compound	system	theory	remark	core-level O 1s binding-energy shift (relative to its element's mean in the defect-free film, mean over 24 sites) [eV]	core-level O 1s binding-energy shift (relative to its element's mean in the defect-free film, lowest of 24 sites) [eV]	core-level O 1s binding-energy shift (relative to its element's mean in the defect-free film, highest of 24 sites) [eV]	core-level O 1s binding-energy shift (relative to its element's mean in the defect-free film, mean over the 3 sites where it's bonded to 2 Ga and 1 Zn) [eV]	core-level O 1s binding-energy shift (relative to its element's mean in the defect-free film, mean over the 3 sites where it's bonded to 2 In and 1 Ga) [eV]	core-level O 1s binding-energy shift (relative to its element's mean in the defect-free film, mean over the 3 sites where it's bonded to 1 In and 2 Ga) [eV]
low-density a-InGaZnO$_{4}$ model with ρ = 5.24 g·cm⁻³	O atom (of those within 4 Å) whose 1s level changes most at an O vacancy holding one H (charge -1; with two electrons trapped on metals)	r2SCAN ΔSCF	not checked against measurements; a learned potential made the glass; without the cell's charged background, about 0.2 eV higher per unit of positive charge; some sites may ionize in a larger cell; some sites include a lasting rearrangement of the glass; most sites are probably less stable than at charge +1	-0.25	-1.00	0.45	-0.26	-0.20	-0.26